r2SCAN+U predicts that Np3 O12 Tl2 Zn1 [P-1, #2] has a μ_0M of 0.036 T.
r2SCAN+rVV10 predicts that Bi4 Ir1 Pt1 [P2/m, #10] has a density of states at the Fermi level of 0.60 per eV per atom.
r2SCAN gives Hf2ZrB6 [P6/mmm] a mean imaginary dielectric constant ε₂ due to interband transitions at wavelengths of 800 to 2500 nm of 24.
r2SCAN+rVV10 predicts that Ba1 Sr3 Te4 [Pm-3m, #221] has a m*_DOS (electrons) of 0.93 m_0, a N_c at 300 K of 2.3e+19 cm⁻³, an energy difference between the first and second conduction bands of 0.00 eV, a hole mass of 0.64 m_0, a valence-band density-of-states effective mass of 1.4 m_0 and a 300 K effective density of valence-band states N_V of 4.2e+19 cm⁻³.
r2SCAN gives yttrium monoxide (YO) [Pmmn, #59] a cell volume per atom of 19 Å³/atom.
r2SCAN gives Ag4 La5 Pt1 [P4/mmm, #123] a per-atom electron population of the occupied Ag(4d) states of 9.7 and a normalized first moment of the occupied Ag 4d projected density of states about E_F of -5.08 eV.
r2SCAN gives KCrGeS3 [P21/m] a Bader volume averaged over K sites of 21.8 Å^3, a Bader volume averaged over Cr sites of 9.9 Å^3, a Bader volume averaged over Ge sites of 17.4 Å^3 and a Bader volume averaged over S sites of 28.3 Å^3.
r2SCAN gives Ag1 Pd1 V3 [I4mm, #107] a magnetic moment per atom of 0.0 μB/atom.